Computed values

Compound; System; Functional; Remark; Result
amorphous In-Ga-Zn oxide (In:Ga:Zn = 1:4:1); "In atom (bonded to 6 O; 3.72 Å from the defect) at interstitial H (charge +1; as a hydroxyl; nearest metals Ga at 2.5 Å, Ga at 2.5 Å, Ga at 2.7 Å, Ga at 2.7 Å and Ga at 2.8 Å)"; LAK on r2SCAN geometries; "such values missed their lab check, which had only other elements; a learned potential made the glass"; C_Q (e²qQ/h) of ¹¹⁵In -243 MHz
a-InGaZnO4 obtained at a quenching rate of 3 K ps⁻¹; "In atom (bonded to 5 O and 1 H; to 5 O without the defect; 1.99 Å from the defect) at an O vacancy holding one H (charge +1; as H on metal; the missing O was bonded to 2 In and 1 Ga; nearest metals Ga at 1.8 Å, In at 2.0 Å, In at 2.4 Å, Zn at 3.2 Å and Zn at 3.3 Å)"; HSE06 on r2SCAN geometries; "such values missed their lab check, which had only other elements; a learned potential made the glass"; C_Q (e²qQ/h) of ¹¹⁵In 280 MHz
In-Ga-Zn oxide (amorphous, 10:1:1 metal atomic ratio); "In atom (bonded to 5 O; to 6 O without the defect; 2.33 Å from the defect) at an O vacancy (charge 0; the missing O was bonded to 3 In; nearest metals In at 2.0 Å, In at 2.1 Å, In at 2.3 Å, In at 2.9 Å and Zn at 3.2 Å)"; HSE06 on r2SCAN geometries; "such values missed their lab check, which had only other elements; a learned potential made the glass; it may ionize in a larger cell"; C_Q (e²qQ/h) of ¹¹⁵In -237 MHz
In-Ga-Zn oxide (amorphous, 1:2:1 metal atomic ratio); "In atom (bonded to 6 O; 3.59 Å from the defect) at an O vacancy holding one H (charge +1; as H on metal; the missing O was bonded to 1 Ga and 3 Zn; nearest metals Zn at 1.7 Å, Zn at 1.9 Å, Zn at 2.1 Å, Ga at 2.7 Å and In at 3.5 Å)"; r2SCAN; "such values missed their lab check, which had only other elements; a learned potential made the glass"; "C_Q (e²qQ/h) of ¹¹⁵In -219 MHz; asymmetry parameter of the nuclear quadrupole interaction 0.75"
In-Ga-Zn oxide (amorphous, 1:3:6 metal atomic ratio); "In atom (bonded to 5 O; 3.93 Å from the defect) at an O vacancy holding one H (charge +1; as H on metal; the missing O was bonded to 1 Ga and 2 Zn; nearest metals Ga at 1.8 Å, Zn at 1.9 Å, Zn at 2.3 Å, Zn at 2.6 Å and Ga at 3.3 Å)"; r2SCAN; "such values missed their lab check, which had only other elements; a learned potential made the glass"; "C_Q (e²qQ/h) of ¹¹⁵In 161 MHz; asymmetry parameter of the nuclear quadrupole interaction 0.36"
In-Ga-Zn oxide (amorphous, 4:1:1 metal atomic ratio); "In atom (bonded to 6 O; 3.98 Å from the defect) at an O vacancy holding one H (charge -1; as H on metal; the missing O was bonded to 2 In and 1 Ga; nearest metals In at 1.7 Å, In at 1.8 Å, In at 2.1 Å, In at 3.0 Å and In at 3.6 Å)"; LAK on r2SCAN geometries; "such values missed their lab check, which had only other elements; a learned potential made the glass; it may ionize in a larger cell; metals trap two of the electrons, and in HSE06 such forms are almost never as stable as charge +1"; C_Q (e²qQ/h) of ¹¹⁵In 165 MHz
amorphous In-Ga-Zn oxide (In:Ga:Zn = 2:1:1); "In atom (bonded to 5 O; 3.49 Å from the defect) at interstitial H (charge +1; as a hydroxyl; nearest metals In at 2.7 Å, In at 2.7 Å, In at 2.8 Å, In at 3.2 Å and Ga at 3.4 Å)"; HSE06 on r2SCAN geometries; "such values missed their lab check, which had only other elements; a learned potential made the glass"; C_Q (e²qQ/h) of ¹¹⁵In -72 MHz
indium gallium oxide (amorphous, 2 In per 1 Ga); "In atom (bonded to 6 O; 3.06 Å from the defect) at interstitial H (charge -1; as H on metal; nearest metals In at 1.9 Å, Ga at 2.4 Å, In at 2.6 Å, Ga at 2.9 Å and In at 3.0 Å)"; r2SCAN; "such values missed their lab check, which had only other elements; a learned potential made the glass; usually not the lowest form at this charge"; "C_Q (e²qQ/h) of ¹¹⁵In -349 MHz; asymmetry parameter of the nuclear quadrupole interaction 0.31"
indium gallium oxide (amorphous, 3 In per 1 Ga); "In atom (neighbours O at 2.05, 2.05, 2.08 and 2.08 Å; nearest metal In at 3.38 Å; 2.23 Å from the defect) at an O vacancy (charge +2; the missing O was bonded to 3 In and 1 Ga; nearest metals In at 2.2 Å, Ga at 2.3 Å, In at 2.3 Å, In at 2.8 Å and Ga at 3.1 Å)"; HSE06 on r2SCAN geometries; "such values missed their lab check, which had only other elements; a learned potential made the glass"; "C_Q (e²qQ/h) of ¹¹⁵In 419 MHz; asymmetry parameter of the nuclear quadrupole interaction 0.21"
In-Ga-Zn oxide (amorphous, 3:1:2 metal atomic ratio); In atom (bonded to 6 O at 2.10 to 2.45 Å), defect-free quenched configuration #2; r2SCAN; "such values missed their lab check, which had only other elements; a learned potential made the glass"; "C_Q (e²qQ/h) of ¹¹⁵In -245 MHz; asymmetry parameter of the nuclear quadrupole interaction 0.37"
In2O3 (amorphous); "In atom (with a share of the trapped electrons; neighbours O at 2.17, 2.25, 2.26 and 2.33 Å; nearest metal In at 3.12 Å; 1.92 Å from the defect) at an O vacancy (charge 0; the missing O was bonded to 3 In; nearest metals In at 1.9 Å, In at 2.4 Å, In at 3.1 Å, In at 3.7 Å and In at 3.8 Å)"; LAK on r2SCAN geometries; "such values missed their lab check, which had only other elements; a learned potential made the glass; the structure isn't a minimum in HSE06; it may ionize in a larger cell; includes a lasting rearrangement of the glass"; "C_Q (e²qQ/h) of ¹¹⁵In 170 MHz; asymmetry parameter of the nuclear quadrupole interaction 0.81"
In-Ga-Zn oxide (amorphous, 2:2:1 metal atomic ratio); "In atom (bonded to 6 O; 2.73 Å from the defect) at interstitial H (charge +1; as a hydroxyl; nearest metals In at 2.3 Å, Ga at 2.6 Å, In at 2.6 Å, In at 2.7 Å and Ga at 2.9 Å)"; r2SCAN; "such values missed their lab check, which had only other elements; a learned potential made the glass; the sign means little, as η is near 1"; "C_Q (e²qQ/h) of ¹¹⁵In 200 MHz; asymmetry parameter of the nuclear quadrupole interaction 0.92"
indium zinc oxide (amorphous, 2 In per 1 Zn); "In atom (bonded to 5 O; 3.65 Å from the defect) at an O vacancy holding one H (charge -1; as H on metal; the missing O was bonded to 3 In and 1 Zn; nearest metals Zn at 1.8 Å, In at 1.8 Å, In at 2.2 Å, Zn at 2.9 Å and In at 3.2 Å)"; HSE06 on r2SCAN geometries; "such values missed their lab check, which had only other elements; a learned potential made the glass; it may ionize in a larger cell; metals trap two of the electrons, and in HSE06 such forms are almost never as stable as charge +1"; C_Q (e²qQ/h) of ¹¹⁵In 214 MHz
In-Ga-Zn oxide (amorphous, 5:1:3 metal atomic ratio); In atom (bonded to 6 O at 2.05 to 2.46 Å), defect-free quenched configuration #4; r2SCAN with semicore states; "such values missed their lab check, which had only other elements; a learned potential made the glass"; C_Q (e²qQ/h) of ¹¹⁵In 163 MHz
In-Ga-Zn oxide (amorphous, 4:2:3 metal atomic ratio); "In atom (bonded to 4 O and 1 H; to 5 O without the defect; 2.05 Å from the defect) at an O vacancy holding one H (charge +1; as H on metal; the missing O was bonded to 2 In and 2 Zn; nearest metals Zn at 1.8 Å, Zn at 1.9 Å, In at 2.0 Å, In at 2.6 Å and In at 3.7 Å)"; r2SCAN; "such values missed their lab check, which had only other elements; a learned potential made the glass; the sign means little, as η is near 1"; "C_Q (e²qQ/h) of ¹¹⁵In -333 MHz; asymmetry parameter of the nuclear quadrupole interaction 0.91"
indium zinc oxide (amorphous, 1 In per 2 Zn); "In atom (bonded to 5 O; to 6 O without the defect; 2.84 Å from the defect) at an O vacancy (charge +2; the missing O was bonded to 4 In; nearest metals In at 2.1 Å, In at 2.2 Å, In at 2.4 Å, In at 2.8 Å and Zn at 3.0 Å)"; r2SCAN; "such values missed their lab check, which had only other elements; a learned potential made the glass; includes a lasting rearrangement of the glass"; "C_Q (e²qQ/h) of ¹¹⁵In 169 MHz; asymmetry parameter of the nuclear quadrupole interaction 0.37"